an O vacancy close to the SiO2/Si0.25Ge0.75(001) interface, with unstrained Si0.25Ge0.75 (site in the amorphous SiO2 film, 4.0 Å off interface 1, CN = 2 (Si)) was studied in r2SCAN (remark: one site in one model; one charge is only metastable; not converged with the cell's size; the same calculation in HSE06 missed its lab check), where its thermodynamic charge transition level ε(+2/+1) referenced to the Si0.25Ge0.75 valence band maximum equals -1.06 eV and its thermodynamic charge transition level ε(+2/0) referenced to the Si0.25Ge0.75 valence band maximum equals -2.00 eV.